{"formula": "RbPaS3", "sg": "Pm-3m", "case": "interstitial H", "xc": "r2SCAN+rVV10 with HSE06 band edges", "emission width at 300 K (hole capture at charge 0) [eV]": 0.35}
{"formula": "orthorhombic Ba2Ga6O11", "sg": "Pnnm, #58", "case": "barium-site vacancy, Wyckoff position 4g (0.03, 0.15, 0)", "xc": "r2SCAN with HSE06 band edges", "remark": "further charges may be stable", "transition level above valence band (-1/-2) [eV]": 1.31, "transition level below conduction band (-1/-2) [eV]": 3.23}
{"formula": "orthorhombic MgCrO4 (magnesium chromate)", "sg": "Cmcm, #63", "case": "magnesium-site iron", "xc": "r2SCAN with HSE06 band edges", "remark": "further charges may be stable", "emission width at 300 K (hole capture at charge 0) [eV]": 0.46}
{"formula": "alpha-FeP4", "sg": "P21/c", "case": "O on P's site, site 4e at 0.35 0.11 0.15, in the growth that favours it most", "xc": "r2SCAN with HSE06 band edges", "formation energy with Fermi level in mid gap [eV]": 2.18}
{"formula": "rhombohedral Y3InO6", "sg": "R-3, #148", "case": "oxygen-site nitrogen, Wyckoff position 18f (0.03, 0.21, 0.4)", "xc": "r2SCAN with HSE06 band edges", "emission width at 300 K (electron capture at charge 0) [eV]": 0.58}
{"formula": "rhombohedral Ba2LaSbO6", "sg": "R-3, #148", "xc": "r2SCAN with HSE06 band edges", "p type limit above valence band [eV]": 1.12, "n type limit below conduction band [eV]": 1.80}
{"formula": "orthorhombic yttrium molybdate(0 1 0) slab", "sg": "Pbcn, #60", "case": "top layer 2 O, then 2 O, Mo and 2 Mo, from the bulk band edges", "xc": "hybrid DFT (HSE06)", "electron affinity [eV]": 5.10}
{"formula": "GaAs (gallium arsenide)", "case": "vacancy-oxygen pair (V(As)–O(As))", "xc": "DFT (r2SCAN)", "remark": "the host may rearrange around O_As–v_As(+2); O_As–v_As can rearrange into a lower defect", "metastable transition level above valence band (+2/+1) [eV]": 0.21}
{"formula": "4H-silicon carbide", "case": "titanium-phosphorus pair (Ti(Si)–P(C))", "xc": "DFT (r2SCAN)", "binding energy (positive if they attract) (P_C(+1) + Ti_Si(0) → P_C–Ti_Si(+1)) [eV]": 0.46, "binding energy (positive if they attract) (P_C(+1) + Ti_Si(-1) → P_C–Ti_Si(0)) [eV]": 1.17}
{"formula": "rutile TiO2", "sg": "P42/mnm", "case": "In on Ti's site", "xc": "r2SCAN with HSE06 band edges", "remark": "further charges may be stable", "unpaired electrons (charge 0)": 1, "unpaired electrons (charge -1)": 0.00}
{"formula": "Si (silicon)", "case": "indium interstitial migration, q=+1", "xc": "RPA+ on HSE06's orbitals", "migration barrier (in all three dimensions) [eV]": 1.24}
{"formula": "Sr6Te3SeS2", "sg": "C2/m", "case": "(010) surface, ending in Sr2TeS over Sr2TeSe", "xc": "r2SCAN+rVV10", "surface energy [J/m2]": 0.83}
{"formula": "wurtz-stannite Cu2MgSiS4", "case": "sulfur-site nitrogen, lattice site 2a (0 0.7 0.34), growth environment most favourable for its incorporation", "xc": "r2SCAN with HSE06 band edges", "remark": "further charges may be stable", "formation energy with Fermi level at valence band top (charge 0) [eV]": 2.44, "formation energy with Fermi level at valence band top (charge -1) [eV]": 3.21}
{"formula": "monoclinic KGdW2O8 (potassium gadolinium tungstate)", "sg": "C2/c, #15", "case": "(1 1 -2) facet, top layer 2 O, then O", "xc": "DFT (r2SCAN)", "moment within spheres of topmost atoms (Gd) [μB]": 6.83}
{"formula": "tetragonal Th2Au(1 0 1) slab", "sg": "I4/mcm, #140", "case": "top layer Th, then Au", "xc": "DFT (r2SCAN)", "tensile surface stress averaged over directions [N/m]": 1.5}
{"formula": "rhombohedral Zn3InGaO6", "sg": "R3m, #160", "case": "gallium-site vacancy", "xc": "r2SCAN with HSE06 band edges", "transition level above valence band (-2/-3) [eV]": 1.73, "transition level below conduction band (-2/-3) [eV]": 1.07}
{"formula": "monoclinic HfNb5C4(1 0 0) slab", "sg": "C2/m, #12", "case": "top layer Nb2C, then HfNbC2", "xc": "DFT (r2SCAN)", "work function [eV]": 4.20}
{"formula": "GaAlAs (Ga content 49.1%)", "sg": "F-43m, #216", "case": "substitutionally disordered alloy", "xc": "hybrid DFT (HSE06)", "calculated band gap with spin-orbit coupling [eV]": 1.96, "calculated gap bowing [eV]": 0.27}
{"formula": "CuAuAl2Te4", "sg": "I-4", "case": "(101) surface, ending in Cu over Te and, on the other side, ending in Te over Al", "xc": "r2SCAN+rVV10", "mean surface energy [J/m²]": 0.42, "mean tensile surface stress averaged over directions [N/m]": 0.3}
{"formula": "alpha-Al2O3", "sg": "R-3c", "case": "F on O's site next to interstitial O", "xc": "DFT (r2SCAN)", "remark": "the host may rearrange around F_O–O_i(+1); F_O–O_i(-1) has rearranged away from the named sites", "transition level above valence band (+1/-1) [eV]": 1.77}
{"formula": "monoclinic ZrO2", "sg": "P21/c", "case": "Ga on Zr's site next to Ge on Zr's site", "xc": "hybrid DFT (HSE06)", "net spin moment (charge 0) [μB]": 1, "net spin moment (charge -1) [μB]": 0, "net spin moment (charge -3) [μB]": 0}
{"formula": "rhombohedral Bi2ZnZrO6", "sg": "R3, #146", "case": "antisite zirconium on the zinc sublattice", "xc": "DD-RSH-CAM", "remark": "further charges may be stable", "transition level above valence band (+2/0) [eV]": 3.62, "transition level below conduction band (+2/0) [eV]": 1.22}
{"formula": "orthorhombic BaLaAgSe3(1 3 0) slab", "sg": "Cmcm, #63", "case": "top layer Ag, then BaSe", "xc": "r2SCAN+rVV10", "tensile surface stress averaged over directions [N/m]": 0.6}
{"formula": "monoclinic SrGa4O7(3 1 -1) slab", "sg": "C2/c, #15", "case": "top layer O, then GaO, from the bulk band edges", "xc": "DFT (r2SCAN)", "ionization energy [eV]": 7.08}